Crystal; Case; Functional; Remark; Result
amorphous form of InGaZnO4; "O atom (bonded to 1 In, 1 Ga and 2 Zn; 3.17 Å from the defect) at an O vacancy (charge +2; the missing O was bonded to 2 In, 1 Ga and 1 Zn; nearest metals Zn at 2.5 Å, In at 2.5 Å, Ga at 2.7 Å, In at 2.8 Å and Zn at 3.1 Å)"; DFT-r2SCAN; "not checked against measurements; a learned potential made the glass; without the cell's charged background, about 0.2 eV higher per unit of positive charge; with the core hole its sign may differ"; "initial-state O 1s core-level binding energy shift relative to the O average in the defect-free film -0.01 eV; defect-induced initial-state shift in the O 1s binding energy of the same atom -0.04 eV"
amorphous SiO2 with 4.1 OH per nm²; "reaction Ru(C6H6)(chd) → Ru(C6H6)* + chd (Ru(C6H6)(chd) = (benzene)(1,3-cyclohexadiene)ruthenium) at a full inhibitor layer of bis(dimethylamino)dimethylsilane (bound by SiMe2(NMe2)2 + H* → SiC4H12N* + C2H7N; 2.1 per nm²), 1.45 nm² cell"; rev-vdW-DF2//r2SCAN+rVV10; "not checked against measurements; from a constrained structure, not a true saddle; includes a rearrangement of the surface; one patch of a glass that a learned potential made; the constraint may raise the top; the products lie above the transition state; the slab has a lower form"; "apparent barrier (transition state vs. separated reactants) 3.04 eV; ΔE_TS = E_TS(with inhibitor) − E_TS(without inhibitor), best site on each surface 2.32 eV"
O-vacancy defect in a-In-Ga-Zn-O of metal composition In:Ga:Zn = 1:4:1 (atomic); sample #5, 174 atoms; DD-PBE0 + transition-state theory with r2SCAN prefactors; "a learned potential made the glass; not checked against measurements; the highest saddle's energy is only estimated"; "activation energy of the defect's diffusivity at charge +2, 100 to 400 °C 1.62 eV; log10 of the diffusion pre-exponential factor D_0 in cm²/s, charge state +2, 100 to 400 °C -0.5"
CNH* → NH* + C* on Ru/Si-terminated RuSi(110) (CsCl structure); -; rev-vdW-DF2; -; "transition-state C–N bond length for the bond being broken 2.00 Å; magnitude of the imaginary frequency at the transition state in the rigid-slab approximation 408 cm^-1; total net Bader charge of the adsorbed species in the TS geometry -1.94 e; E_ZPE(TS) − E_ZPE(IS) -0.02 eV"
gaseous CuCp(N2); name: (cyclopentadienyl)(dinitrogen)copper; r2SCAN-D4//ωB97X-D3(BJ); "not checked against measurements; the ion is at best metastable"; "AEA -0.05 eV; vertical photodetachment energy of the anion 0.84 eV"
third intermediate in the aqueous cleavage of the Si-N bond of Si(OH)3-NHSiH3 (a cluster model of silicon nitride) by F⁻; "3 further explicit waters, etchant at 1 mol/L, associative path; at this point: adduct"; ωB97M-V/SMD//B3LYP-D4; -; "Wiberg bond index (WBI) for the Si-N bond to the departing group 0.33; intrinsic atomic orbital (IAO) charge on the Si center 1.86 e; IAO partial charge of the leaving nitrogen atom -0.94 e; WBI(Si–F, new bond) 0.50"
reaction RhCp(CO)2* → Rh(CO)2* + (Cp)* on Rh(111) precovered with 12.7 H per nm²; cell cross-section 1.57 nm^2; r2SCAN+rVV10//rev-vdW-DF2; "the same calculation in rev-vdW-DF2 missed its lab check on clean surfaces' barriers; DFT didn't follow the whole path; the slab's lower magnetic state isn't used; the clean surface's value is doubtful; it binds differently on the clean surface"; transition-state energy relative to that on the clean surface, both referenced to the gas phase 0.85 eV
gaseous MgO⁺; doublet, cation of: magnesium monoxide; ωB97X-D3(BJ); -; interatomic distance d(Mg-O) 1.818 Å